* Ag2HgGeTe3S in Cm: HSE06 with spin-orbit coupling where it matters, at 300 K HSE06 hole DOS mass 0.37 mₑ